crystal  symmetry  case  method  work function [eV]
Li₂ZnSi  F4̄3m, No. 216  (1 1 0) slab, slab thickness = 8.5 Å  DFT (PBEsol)  3.16